First-principles data

## a-InGaZnO (In:Ga:Zn = 2:1:2), O atom (neighbours Ga at 1.78 Å (which has 4 O), Ga at 1.85 Å (4 O), In at 2.16 Å (6 O); 2.92 Å from the defect) at an O vacancy (charge +2; the missing O was bonded to 1 In and 2 Ga; nearest metals Ga at 2.6 Å, In at 2.7 Å, Ga at 2.8 Å, Zn at 3.3 Å and Ga at 3.3 Å), broadening of 1 eV, energy axis shifted so the ZnO peak matches experiment
LAK with a full core hole on r2SCAN geometries results
remark: not checked against measurements; a learned potential made the glass
peak cross-section of the O K-edge absorption (1st of 2 peaks): 0.80 Mb
peak cross-section of the O K-edge absorption (2nd of 2 peaks): 0.98 Mb

## monoclinic HfO2 in P21/c, Nb on Hf's site, charge +1, no free-carrier scattering, 1e20 defects/cm³
r2SCAN + T-matrix and Boltzmann transport results
remark: this method missed its lab check on dopants that give free carriers; the defect's scattering is probably a little low; the host's anharmonic force constants fit less well than usual
mean phonon-defect scattering rate from the force-constant change alone (1.5 THz): 0.27 ns⁻¹
mean phonon-defect scattering rate from the force-constant change alone (2 THz): 1.0 ns⁻¹
mean phonon-defect scattering rate from the force-constant change alone (3 THz): 7.2 ns⁻¹
mean phonon-defect scattering rate from the force-constant change alone (4 THz): 13 ns⁻¹
mean phonon-defect scattering rate from the force-constant change alone (6 THz): 18 ns⁻¹
mean phonon-defect scattering rate from the force-constant change alone (8 THz): 28 ns⁻¹

## H at the (11-21)[1-100] symmetric tilt grain boundary in hcp Ru, 1.19 solutes per nm² of boundary
r2SCAN meta-GGA results
remark: this method missed its lab check; the solute's site lies off the boundary plane
segregation energy from its most stable site in bulk Ru (negative if bound) (most stable site): 0.01 eV

## AlN, substitutional C on the N site, charge +1, spin 1, about C1 symmetry, nucleus: C with 4 Al at 1.97 to 2.15 Å, part of the defect and with the most spin
DD-PBE0 on HSE06 geometries results
isotropic ¹³C hyperfine coupling a: 14.8 MHz
axial ¹³C hyperfine coupling b (A∥ = a + 2b): -29.2 MHz
net spin on the atom (in its Voronoi cell): 1.239 electrons

## reaction Al(hfac)(CH3)2* → Al(hfac)(CH3)* + CH3* on Cu(111), hfac: hexafluoroacetylacetonate
harmonic transition-state theory on RPBE//rev-vdW-DF2 results
log10 of the backward rate constant in s⁻¹ (300 °C, per site at unit coverages): -0.3
log10 of the reaction probability per collision from the gas (300 °C): -26.9

## electron-induced dipolar dissociation of gaseous SbCl2 into Cl⁻ and SbCl⁺
PBE0-D3(BJ)//ωB97X-D3(BJ) results
remark: not checked against measurements
thermochemical threshold energy at 0 K: 8.14 eV

## amorphous InGaZnO4 (cooled at 270 K/ps), O atom (bonded to 2 In, 1 Ga and 1 Zn; 3.74 Å from the defect) at an O vacancy holding one H (charge -1; as H on metal; the missing O was bonded to 1 In, 1 Ga and 2 Zn; nearest metals Zn at 1.7 Å, Zn at 1.8 Å, Ga at 1.8 Å, In at 2.6 Å and Zn at 3.3 Å)
LAK on r2SCAN geometries results
remark: such values missed their lab check; a learned potential made the glass; it may ionize in a larger cell; metals trap two of the electrons, and in HSE06 such forms are almost never as stable as charge +1
quadrupole coupling C_Q of ¹⁷O: 2.70 MHz

## HfZrO4 in Pc, Al on Zr's site, polar orthorhombic phase, Hf and Zr in alternate (001) planes, charge 0, spin 1/2, about C1 symmetry, nucleus: Zr with 7 O at 2.04 to 2.29 Å, 3.68 Å from the atom with the most spin
DD-PBE0 on HSE06 geometries results
remark: a lower, rearranged state exists; the isotropic part lacks core polarization
axial ⁹¹Zr hyperfine coupling b (A∥ = a + 2b): 0.15 MHz

## diffusion of the Si vacancy along the (114)[1-10] symmetric tilt grain boundary in C11b MoSi2
RPBE results
remark: not checked against measurements
migration barrier (along [1-10]): 0.28 eV
migration barrier (along [22-1]): 2.31 eV
migration barrier in the easiest direction minus the bulk's: -0.25 eV
migration barrier in the easiest direction minus the bulk's, plus the segregation energy: -2.58 eV

## adsorbed CCHCC on the Si-terminated (011) facet of PtSi (axes chosen so that b < a < c)
rev-vdW-DF2 results
net Bader charge on the adsorbate: -1.62 e
work function change on adsorption (one adsorbate per 1.58 nm²): -0.17 eV
highest harmonic wavenumber of the adsorbate: 3019 cm-1

## Hf(NMe2)4 adsorbed on fluorinated bixbyite In2O3(111), with 3.4 bridging F per nm², coverage 0.56 × 10¹⁴ cm⁻², molecular state
r2SCAN+rVV10 results
remark: a bond of the surface opens
shortest bond from adsorbate N to surface In: 2.26 Å
shortest bond from adsorbate Hf to surface F: 2.24 Å
shortest bond from adsorbate Hf to surface O: 2.19 Å
largest change in Hf-N bond length on adsorption: 0.261 Å
largest change in C-N bond length on adsorption: 0.034 Å
largest change in C-H bond length on adsorption: -0.011 Å

## CHCH(C)O adsorbed on Rh(211)
rev-vdW-DF2 results
shortest bond from adsorbate C to surface Rh: 1.96 Å
shortest bond from adsorbate O to surface Rh: 1.95 Å
longest C-C bond length within the adsorbate: 1.57 Å
C-H bond length within the adsorbate: 1.11 Å
C-O bond length within the adsorbate: 1.41 Å